{"compound": "wurtzite Al0.67Sc0.33N(0001) capacitor with short-circuited Al(001) electrodes", "system": "8 cation planes thick, ordered alloy with zigzag chains of the rarer cation, fcc Al strained to fit the film, abrupt single-domain model, at the interface that the polarization points toward", "method": "r2SCAN+rVV10", "remark": "not checked against measurements; an electrode reconstructed", "interfacial density of contacts between film Al and electrode Al atoms [per nm²]": 4.8, "closest-contact distance d_min from film-side Al to electrode-side Al [Å]": 2.76, "avg. film-to-electrode Al–Al contact length [Å]": 2.81, "surface density of contacts between the film's Sc and the electrode's Al [per nm²]": 8.4, "shortest Sc(film)–Al(electrode) distance [Å]": 2.93, "mean contact distance d(Sc_film–Al_electrode) [Å]": 3.18}